- hexagonal lithium hydride (P63/mmc), temperature: 600, bands: hse06, doping: 20: r²SCAN's bands fitted to HSE06's (with spin-orbit coupling) HSE06+SOC band gap of the bands used (negative for band overlap) 2.74 eV